With EAM (force field), we obtain for Pd₃W (I4/mmm) (remark: without LO-TO splitting) a maximum zone-center phonon frequency (no LO-TO splitting) of 195 cm-1.

With HSEsol, we obtain for Ti4Bi2Sb5As (Amm2) (+2.4% biaxial strain in the (010) plane) a N(E) within ~0.4 eV of EF of 0.269 states/eV per atom, a strain energy per atom of 15.07 meV/atom and an avg. in-plane stress (+ = tension) of 4.690 GPa.